monoclinic AlInSe$_{3}$ (space group Cm) by revPBE+D3(BJ) → CBM effective mass 0.14 m₀
rhombohedral O$_{6}$Pb$_{2}$SnTi (space group R3m) by DFT-PBEsol → CBM effective mass 0.85 m₀